Relaxed structures from a DFT study of these cases:
- the sublimation Li2(C10H18N3)2(s) → Li2(C10H18N3)2(g) (C10H18N3 has SMILES CN(C)Cc1ccc(CN(C)C)[n-]1); molecular crystal
- the sublimation 1/2 Li2(C10H18N3)2(s) → LiC10H18N3(g) (C10H18N3 has SMILES CN(C)Cc1ccc(CN(C)C)[n-]1); molecular crystal
- solid Li2(C10H18N3)2 (C10H18N3 has SMILES CN(C)Cc1ccc(CN(C)C)[n-]1); molecular crystal
- gaseous Li2(C10H18N3)2 (C10H18N3 has SMILES CN(C)Cc1ccc(CN(C)C)[n-]1)
- gaseous LiC10H18N3, the monomer of Li2(C10H18N3)2 (C10H18N3 has SMILES CN(C)Cc1ccc(CN(C)C)[n-]1)

They can include metastable forms, forms that only their symmetry keeps from distorting, and reference structures, such as a clean host or a free molecule. Many lattices were held, and may come from another functional.

The crystal (Li2(C10H18N3)2), relaxed in rev-vdW-DF2 with the lattice free:
{"group": "P2_1/c", "cell": {"a": 12.712, "b": 9.69, "c": 18.554, "beta": 94.34}, "sites": [["C", "4e", 0.0106, 0.1324, 0.0741], ["C", "4e", 0.0519, 0.7012, 0.2063], ["C", "4e", 0.064, 0.6442, 0.9061], ["C", "4e", 0.1625, 0.6917, 0.4832], ["C", "4e", 0.1751, 0.6123, 0.7277], ["C", "4e", 0.2104, 0.2471, 0.8516], ["C", "4e", 0.2181, 0.1723, 0.7819], ["C", "4e", 0.2222, 0.2214, 0.7115], ["C", "4e", 0.2308, 0.1032, 0.6668], ["C", "4e", 0.2334, 0.5105, 0.213], ["C", "4e", 0.2384, 0.6612, 0.1965], ["C", "4e", 0.2708, 0.7361, 0.4672], ["C", "4e", 0.2871, 0.2301, 0.4744], ["C", "4e", 0.3366, 0.6595, 0.9965], ["C", "4e", 0.3938, 0.1899, 0.3744], ["C", "4e", 0.4118, 0.735, 0.405], ["C", "4e", 0.4253, 0.0002, 0.0891], ["C", "4e", 0.4279, 0.661, 0.9565], ["C", "4e", 0.472, 0.5197, 0.7169], ["C", "4e", 0.4795, 0.6862, 0.3477], ["H", "4e", 0.0066, 0.5212, 0.4311], ["H", "4e", 0.0072, 0.2437, 0.7642], ["H", "4e", 0.0092, 0.6315, 0.8577], ["H", "4e", 0.0262, 0.5982, 0.9528], ["H", "4e", 0.0387, 0.727, 0.1478], ["H", "4e", 0.0408, 0.5892, 0.2123], ["H", "4e", 0.0506, 0.1663, 0.0258], ["H", "4e", 0.0652, 0.1496, 0.1221], ["H", "4e", 0.113, 0.5555, 0.7535], ["H", "4e", 0.1342, 0.7499, 0.5297], ["H", "4e", 0.1379, 0.5879, 0.8994], ["H", "4e", 0.1441, 0.2057, 0.8804], ["H", "4e", 0.1617, 0.5807, 0.4975], ["H", "4e", 0.1729, 0.5799, 0.67], ["H", "4e", 0.195, 0.141, 0.3423], ["H", "4e", 0.22, 0.1708, 0.1947], ["H", "4e", 0.2265, 0.2025, 0.9952], ["H", "4e", 0.2272, 0.6791, 0.1373], ["H", "4e", 0.2338, 0.1008, 0.6083], ["H", "4e", 0.2522, 0.5831, 0.7543], ["H", "4e", 0.2596, 0.1214, 0.4761], ["H", "4e", 0.3161, 0.7061, 0.2146], ["H", "4e", 0.3211, 0.591, 0.0411], ["H", "4e", 0.3462, 0.0413, 0.0999], ["H", "4e", 0.3599, 0.2393, 0.5099], ["H", "4e", 0.3752, 0.0778, 0.3747], ["H", "4e", 0.3993, 0.0315, 0.2331], ["H", "4e", 0.4062, 0.2212, 0.3187], ["H", "4e", 0.4187, 0.6122, 0.5814], ["H", "4e", 0.4404, 0.7066, 0.2934], ["H", "4e", 0.4438, 0.2417, 0.1497], ["H", "4e", 0.4485, 0.0472, 0.0386], ["H", "4e", 0.4563, 0.631, 0.7113], ["H", "4e", 0.4644, 0.0047, 0.7399], ["H", "4e", 0.4665, 0.2067, 0.4094], ["H", "4e", 0.4963, 0.5932, 0.9634], ["Li", "4e", 0.1872, 0.6446, 0.3374], ["Li", "4e", 0.3406, 0.0218, 0.8722], ["N", "4e", 0.0872, 0.7088, 0.4182], ["N", "4e", 0.1588, 0.7391, 0.2349], ["N", "4e", 0.2258, 0.0305, 0.7836], ["N", "4e", 0.3072, 0.2277, 0.9008], ["N", "4e", 0.3159, 0.6712, 0.4111], ["N", "4e", 0.4955, 0.534, 0.3518]]}

A free molecule (20 C, 36 H, 2 Li and 6 N atoms), relaxed in rev-vdW-DF2:
64
pbc="F F F"
H 3.867 -1.347 2.571
H 2.676 0.685 3.968
H -4.229 0.016 -2.343
H -2.314 0.647 -4.196
H 1.891 -4.241 -1.422
H 1.107 -2.823 -2.197
H 0.105 -4.084 -1.428
H 1.775 -4.421 1.079
H -0.005 -4.226 0.999
H 0.982 -3.097 1.988
H 1.511 4.089 2.206
H 1.419 4.083 0.415
H 2.285 2.766 1.278
H -0.995 4.151 2.316
H -1.906 2.904 1.398
H -1.009 4.175 0.524
H -3.809 -3.052 0.199
H -2.165 -3.746 0.365
H -2.546 -2.649 -1.005
H -3.609 -2.073 2.502
H -2.166 -1.067 2.862
H -1.985 -2.824 2.609
H 2.714 2.164 -3.396
H 2.889 2.733 -1.706
H 2.965 0.987 -2.064
H 0.523 3.384 -3.484
H 0.75 3.89 -1.779
H -0.721 2.979 -2.261
H 2.462 -1.464 -0.941
H 3.2 -2.633 0.188
H -0.8 1.295 2.602
H 0.438 2.265 3.448
H -2.774 0.317 1.137
H -4.086 -0.619 0.369
H 1.112 -0.149 -2.798
H 0.448 0.988 -4.005
C 2.97 -0.795 2.294
C 2.349 0.257 3.022
C -3.157 0.108 -2.176
C -2.162 0.431 -3.139
C 2.202 -0.98 1.145
C 1.228 0.633 2.283
C -2.487 -0.065 -0.966
C -0.944 0.412 -2.462
C 1.047 -3.521 -1.348
C 0.948 -3.679 1.055
C 1.416 3.44 1.308
C -0.991 3.515 1.404
C -2.725 -2.849 0.062
C -2.53 -1.927 2.28
C 2.473 1.933 -2.336
C 0.361 3.089 -2.424
C 2.323 -1.969 0.034
C 0.222 1.711 2.509
C -2.985 -0.465 0.382
C 0.44 0.722 -2.925
N 1.071 -2.771 -0.091
N 0.184 2.644 1.346
N -2.287 -1.695 0.855
N 1.032 1.823 -2.11
N 1.13 -0.114 1.129
N -1.13 0.114 -1.129
Li -0.327 -1.203 0.206
Li 0.327 1.203 -0.206

A free molecule (10 C, 18 H, 1 Li and 3 N atoms), relaxed in rev-vdW-DF2:
32
pbc="F F F"
H 3.472 -0.306 0.942
H 1.976 -2.396 1.879
H 2.524 1.056 -3.058
H 0.841 1.009 -3.679
H 1.345 -0.106 -2.367
H 2.215 3.495 -2.529
H 0.801 3.956 -1.529
H 0.558 3.357 -3.196
H 1.449 2.545 0.149
H 2.864 1.848 -0.679
H -3.451 -2.817 1.706
H -3.362 -2.508 -0.055
H -4.247 -1.375 1.01
H -2.242 -1.327 3.238
H -2.995 0.118 2.493
H -1.204 -0.034 2.561
H -1.093 -2.726 0.077
H -0.886 -2.816 1.843
Li -1.501 0.255 -0.219
C 2.401 -0.457 0.809
C 1.622 -1.54 1.307
C 1.521 0.389 0.134
C 0.317 -1.294 0.885
N 0.251 -0.118 0.173
N 1.021 1.88 -1.773
C 1.455 0.91 -2.771
C 1.158 3.236 -2.281
C 1.768 1.715 -0.513
C -3.363 -2.026 0.933
C -2.147 -0.58 2.423
C -0.93 -2.112 0.985
N -2.14 -1.233 1.102

A free molecule (10 C, 18 H, 1 Li and 3 N atoms), relaxed in rev-vdW-DF2:
32
pbc="F F F"
H 0.325 2.441 2.623
H -1.357 3.271 0.637
H 2.856 -2.278 2.473
H 2.612 -2.944 0.831
H 1.367 -3.2 2.09
H 3.178 -0.065 1.438
H 1.861 0.63 0.45
H 2.853 -0.729 -0.195
H 1.418 -0.211 3.14
H 0.14 -1.447 2.924
H -2.375 0.303 -3.705
H -2.737 -1.175 -2.757
H -1.213 -1.057 -3.687
H 0.591 0.386 -2.865
H 0.283 1.408 -1.414
H -0.544 1.771 -2.956
H -3.125 0.164 -0.932
H -2.547 1.745 -1.543
Li -0.243 -1.164 -0.28
C -0.246 1.81 1.943
C -1.122 2.242 0.908
C -0.248 0.41 1.893
C -1.602 1.078 0.295
N -1.091 -0.03 0.912
N 1.408 -1.263 1.258
C 2.097 -2.482 1.687
C 2.378 -0.307 0.705
C 0.683 -0.628 2.42
C -1.932 -0.495 -3.071
C -0.171 0.95 -2.305
C -2.237 0.813 -1.028
N -1.258 0.052 -1.89
